DFT results

Q: What does PBEsol ΔSCF on r²SCAN+rVV10 geometries give for a surface Zr atom (bonded to 6 O, and to I of the adsorbate; 1.4 Å below the adsorbate-free surface's top heavy atom; one of 4 alike) beside reacted TiI4 (split into I3Ti (on O and Zr) and I (on Zr)) on clean (-111) face of ZrO2 in the monoclinic phase (coverage 0.75 per nm²) (remark: its lab check passed, but had no case like this; its calibration, in a metal, may not carry over; other products may be lower; less sure for a transition metal in a compound)?
A: The Zr 3d5/2 core-level binding energy (CLBE, from the surface's pre-adsorption vacuum level, aligned to one measured peak) is 186.44 eV.